First-principles data

Task: estimate the rev-vdW-DF2 result for a surface-bound CO layer on (010)-oriented ScSi with scandium–silicon termination (unit cell with c < a < b) (slab cell with a surface area of 1.16 nm²).
Answer: work function (5.2 per nm²) 4.83 eV, mean Bader charge per adsorbate (5.2 per nm²) -0.67 e, work function (6.9 per nm²) 5.09 eV, mean Bader charge per adsorbate (6.9 per nm²) -0.64 e, work function (8.6 per nm²) 5.22 eV and mean Bader charge per adsorbate (8.6 per nm²) -0.55 e

Task: estimate the B2GP-PLYP-D3(BJ)//ωB97X-D3(BJ) result for gaseous Zr(NMe2)(OH) (name: (dimethylamido)(hydroxo)zirconium) (remark: a ground state's spin is unsure).
Answer: electronic energy of the triplet relative to the singlet 0.02 eV

Q: What does r²SCAN+rVV10 give for monoclinic Hf0.5Zr0.5O2, space group P21/c, doped with zinc (9.38% of cation sites) and containing 4.69% compensating oxygen vacancies (cell and ions relaxed to zero stress, single Zr15Hf14Zn3O61 SQS cell)?
A: The mean Born effective charge of Zn is 2.41 e, the mean Born effective charge of Hf is 5.08 e, the mean Born effective charge of Zr is 5.19 e and the mean Born effective charge of O is -2.56 e.

Q: What does ωB97M-V//ωB97X-D3(BJ) give for the gas-phase dissociative electron attachment e⁻ + Ge(vinyl) → Ge⁻ + C2H3 (remark: not checked against measurements)?
A: The thermochemical threshold energy at 0 K is 1.86 eV.

Task: estimate the rev-vdW-DF2 result for the reaction cyclo[CCHCHCHCH]* → CHCHCHCHC* on Si-terminated tetragonal MoSi2(112) (remark: not checked against measurements; the surface itself rearranges).
Answer: reaction energy (each species adsorbed separately) -0.31 eV

Task: estimate the PBE0-D3(BJ) result for the gas-phase reaction TiF4(NH2Me) → TiF4 + MeNH2.
Answer: Ti-N distance to the leaving ligand in the reactant 2.284 Å, total Wiberg-Mayer bond order to the leaving ligand 0.30, relaxed force constant of the bond that breaks 83 N/m, Bader charge on the leaving ligand in the reactant 0.12 e and electronic dissociation energy to unrelaxed fragments 127 kJ/mol

Q: What does transition-state theory on HSE06-D3(BJ)//r²SCAN+rVV10 give for the reaction Si2Cl6(g) → Si2Cl5* + Cl* (dissociative adsorption) at two bonded surface atoms (bare Si and bare Si) on otherwise H-covered Si(110) (1.25 nm² cell) (remark: r2SCAN+rVV10 missed its lab check on barriers)?
A: The log10 of the rate of crossing the barrier in s⁻¹ (from the gas at 1 Torr, per free site, 400 °C) is 1.9, the log10 of the rate of crossing the barrier in s⁻¹ (from the gas at 1 Torr, per free site, 600 °C) is 1.6, the log10 of the rate of crossing the barrier in s⁻¹ (from the gas at 1 Torr, per free site, 800 °C) is 1.4, the log10 of the rate of crossing the barrier in s⁻¹ (from the gas at 1 Torr, per free site, 1000 °C) is 1.3, the log10 of the rate constant of crossing the barrier in s⁻¹ (from the adsorbed state, 400 °C) is 9.8 and the log10 of the rate constant of crossing the barrier in s⁻¹ (from the adsorbed state, 600 °C) is 10.3.

Task: estimate the scalar-relativistic LDA result for an isolated pair of neutral Na and W atoms (lowest electronic state found, spin-unrestricted) (remark: unlike r2SCAN's).
Answer: net number of unpaired spins (0.6 Å apart) 1, net number of unpaired spins (1.1 Å apart) 1 and net number of unpaired spins (1.6 Å apart) 3

Q: What does optB88-vdW//rev-vdW-DF2 give for the elementary step Zn(C2H5)* → Zn* + C2H5* on the (110) surface of molybdenum (remark: this method puts whole depositions too far uphill)?
A: The reaction energy (each species adsorbed separately) is -0.66 eV.

Task: estimate the r²SCAN-D4//ωB97X-D3(BJ) result for the gas-phase dissociative electron attachment e⁻ + SiF(OH)3 → Si(OH)3 + F⁻ (remark: not checked against measurements).
Answer: thermochemical threshold energy at 0 K 3.56 eV

Q: What does RPBE give for the Σ9 (221)[1-10] symmetric tilt grain boundary in CsCl-type IrAl (remark: not checked against measurements)?
A: The work of separation is 2.76 J/m².

Q: What does ωB97X-D3(BJ) give for gaseous WCpH⁻ (doublet, anion of: (cyclopentadienyl)hydridotungsten)?
A: The shortest W-C distance (center to ligand) is 2.157 Å, the longest W-C distance (center to ligand) is 2.319 Å, the W-H distance (center to ligand) is 1.828 Å and the Cp-W-H angle is 176 degrees.

Q: What does HSE06 (relaxed in HSE06) give for interstitial O2 in a-InGaZnO with In:Ga:Zn = 1:2:1 (remark: a learned potential made the glass; not checked against measurements, and a related check on crystals missed)?
A: The standard deviation over sites beside voids of the transition level (0/-2) is 0.19 eV, the standard deviation over sites beside voids of the transition level (0/-1) is 0.27 eV and the standard deviation over sites beside voids of the transition level (-1/-2) is 0.24 eV.

Task: estimate the r²SCAN result for vacancy-mediated migration of Sn in dititanium nitride (#136) (replacing titanium, with a titanium-site vacancy as its partner) (remark: not checked against measurements; activation energies built on it missed their lab check).
Answer: migration barrier (along [001]) 2.58 eV, upper bound on the migration barrier (in all three dimensions) 3.06 eV and top of the highest hop in which the guest moves (above the lowest guest-vacancy pair) 2.56 eV

Q: What does r²SCAN+rVV10 give for NiAl(110) slab, initially bare, with H surface coverage of 8.7 atoms per square nanometre (0.92 nm² slab cell)?
A: The number of broken back bonds in the cell is 0.0.

Q: What does PW6B95-D3(BJ)//ωB97X-D3(BJ) give for the reactant complex of the gas-phase ligand exchange RhF6 + AlCl3 → RhClF5 + AlCl2F (quartet) (remark: not checked against measurements)?
A: The enthalpy at 298 K relative to the separated reactants is -249.5 kJ/mol.

Task: estimate the RPBE//r²SCAN+rVV10 result for a full inhibitor layer of chlorotrimethylsilane (bound by SiMe3Cl → SiC3H8Cl* + ½ H2) on clean (0001) facet of Ru (inhibitor coverage 1.9 nm⁻² (molecules), 1.57 nm² cell) (remark: r2SCAN+rVV10 missed its lab check on layers' densities and losses; a denser layer of further products may form; a molecule has in effect broken; another form might fill its gaps).
Answer: mean reaction energy per molecule 0.70 eV

Task: estimate the r²SCAN-D4//ωB97X-D3(BJ) result for the gas-phase dissociative electron attachment e⁻ + GeMeCl2 → GeCl2 + CH3⁻ (remark: not checked against measurements).
Answer: thermochemical threshold energy at 0 K 1.37 eV

Task: estimate the r²SCAN on r²SCAN+rVV10 geometries result for a surface Ga atom (bonded to 2 As, and to 2 O of the adsorbate; 0.6 Å below the adsorbate-free surface's top heavy atom) beside reacted O3 (split into O2 (on As and Ga) and O (on Ga)) on clean (110)-oriented GaAs surface (θ = 0.74 nm⁻²) (remark: other products may be lower).
Answer: Bader charge of Ga (ground state) 1.17 e and Bader charge of Ga (with the core hole, counting its charge) 1.23 e

Q: What does r²SCAN with semicore states give for the 96 O atoms in low-density a-InGaZnO4 model with ρ = 5.53 g·cm⁻³ (quenched structure 1, no defects) (remark: such values missed their lab check; a learned potential made the glass)?
A: The mean size of the quadrupole coupling C_Q of ¹⁷O (over all) is 3.73 MHz, the mean size of the quadrupole coupling C_Q of ¹⁷O (over the 51 bonded to 3 metals) is 4.79 MHz and the mean size of the quadrupole coupling C_Q of ¹⁷O (over the 45 bonded to 4 metals) is 2.52 MHz.

Task: estimate the TASK result for InPdLi2 (#216) (remark: not checked against measurements).
Answer: ballistic conductance per area (across the (001) plane) 0.841 ×10¹⁵ S/m², ballistic conductance per area (across the (110) plane) 0.801 ×10¹⁵ S/m², ballistic conductance per area (across the (111) plane) 0.824 ×10¹⁵ S/m² and ballistic conductance per area (mean over all planes) 0.821 ×10¹⁵ S/m²

Q: What does GGA-PBEsol give for the surface step with line direction [1-10] on the (110) plane of tungsten disilicide (C11b structure, unreconstructed, one layer high, from the vicinal (1 1 -1) surface with terraces 7.8 Å wide, third lowest-energy edge termination in PBEsol at midway chemical potentials, whose least coordinated atom is W with 5 neighbours, with 1 fewer Si atom per period than the crystal and its terraces would have, for the Si atom with 7 neighbours within 3.13 Å)?
A: The outward displacement from the bulk site (normal to the vicinal surface) is 0.01 Å and the mean change in its bond lengths from the bulk is 0.0 %.

Q: What does ωB97M-V//r²SCAN+rVV10 give for the reaction H* + H* → H2(g) (recombinative desorption) at two top atoms that surface each other across a trough (Al-H and N-H) on otherwise clean AlN(10-10) (1.23 nm² cell) (remark: r2SCAN+rVV10 missed its lab check on barriers)?
A: The activation barrier is 1.27 eV, the reverse barrier (from the adsorbed products) is 0.12 eV and the overall barrier (largest rise from any state to a later one, desorption included) is 1.41 eV.

Q: What does GGA-PBEsol give for Al substituting for Cu at the coincidence interface of Al-terminated θ-CuAl2(001) with TiN(001) (interface area per antisite atom 0.72 nm², commensurate at 1:4 surface cells, 0° twist, TiN strains 0.3% / 0.3%) (remark: not checked against measurements; an idealized interface, with no sites tried inside the TiN)?
A: The segregation energy from a substitutional site in bulk CuAl2 (negative if bound) (most stable site) is 0.30 eV.

Q: What does HSE give for an O-on-N substitution in β-silicon nitride (charge -2, spin 1/2, on the N site with 3 Si at a mean 1.74 Å, about C1 symmetry, nucleus: Si with 4 N at 1.71 to 1.74 Å, 5.1 Å from the atom with the most spin) (remark: this charge is never the stable one)?
A: The net spin on the atom (in its Voronoi cell) is 0.007 electrons, the net s spin on the atom (in its PAW sphere) is 0.003 electrons and the net p spin on the atom (in its PAW sphere) is 0.004 electrons.

Q: What does rev-vdW-DF2 give for the (01-11) surface of Ni2Al3 (P-3m1) (outer planes as cut: Ni/Al/Al/Ni at depths of 0.0/0.4/1.4/1.8 Å, axes: 4.0 × 4.0 × 4.9 Å) (remark: not checked against measurements)?
A: The surface energy (at mid-range chemical potentials) is 2.54 J/m², the surface energy (Al-poor limit) is 2.47 J/m² and the surface energy (Al-rich limit) is 2.61 J/m².

Task: estimate the HSE06-D3(BJ) on r²SCAN+rVV10 geometries result for ML PtS2 atop polar ML CuInP2S6 (√3×√3 on 1×1 cells, rotated by 30°, the polar layer strained to fit, as the polar layer's dipole switches from away from PtS2 to toward it) (remark: not checked against measurements).
Answer: change in the electrostatic potential step (vacuum above minus below) 1.139 V

Q: What does optB88-vdW//r²SCAN+rVV10 give for an inhibitor layer of butylphosphonic acid (bound by BuPO3H2 → PC4H10O3* + ½ H2) on clean TiN (100) facet (in-plane cell area 1.78 nm²) (remark: r2SCAN+rVV10 missed its lab check on layers' densities and losses; its electronic state is in doubt)?
A: The saturation coverage (until sites run out or further molecules gain over 2.0 eV less than the first) is 5.6 molecules per nm².

Q: What does TASK give for near-interface V_O in a SiO2/Si3N4 stack (a-SiO2 side, 2.6 Å from interface 2, site with 2 Si nearest neighbors) (remark: one site in one model; not converged with the cell's size; the same calculation in HSE06 missed its lab check)?
A: The transition level above valence band of amorphous Si3N4 (+2/0) is 0.28 eV.

Task: estimate the HSE06 on r²SCAN geometries result for interstitial H (charge 0; as H on metal; nearest metals Zn at 1.7 Å, Zn at 2.2 Å, Zn at 2.6 Å, In at 2.6 Å and Zn at 2.6 Å) in amorphous In-Zn oxide (In:Zn = 1:5) (remark: not checked against measurements; a learned potential made the glass; this form is never the stable one in HSE06).
Answer: standard deviation of the whole ESR pattern from In, Ga and H hyperfine splittings 20.2 mT, standard deviation of the whole ESR pattern from In, Ga and H hyperfine splittings (without the nucleus that adds most) 9.7 mT and participation ratio of the spin (as a share of a cell of about 150 atoms) 0.039

Q: What does r²SCAN+rVV10 give for a freestanding (011)-oriented monoclinic Hf0.5Zr0.5O2 (P21/c) thin film with a thickness of 8 cation layers (alternating Hf and Zr planes, in-plane lattice parameters relaxed, as-cut areas used, clean surfaces) (remark: not checked against measurements)?
A: The mean cation Bader charge in cation layer 1 (counted from the surface, mean of both faces) is 2.59 e, the mean cation Bader charge in cation layer 2 (counted from the surface, mean of both faces) is 2.65 e, the mean cation Bader charge in cation layer 3 (counted from the surface, mean of both faces) is 2.66 e and the mean cation Bader charge in cation layer 4 (counted from the surface, mean of both faces) is 2.66 e.

Task: estimate the r²SCAN+rVV10 result for Ca+Hf co-substituted rocksalt AlN (cation-site fractions: 8.33% Ca, 8.33% Hf) (cell and ions relaxed to zero stress, single Al40Ca4Hf4N48 SQS cell).
Answer: effective coordination number of Al 5.7, mean bond length of Al 2.049 Å, effective coordination number of Hf 5.8, mean bond length of Hf 2.140 Å, effective coordination number of Ca 5.9 and mean bond length of Ca 2.245 Å